cobalt nickel nitride (Co4Ni4N) (Pmm2), 2 + 2 superlattice | hybrid DFT (HSE06) (remark: doubtful: it includes the strain energy of another functional's geometry) | formation energy per atom: 0.02 eV per atom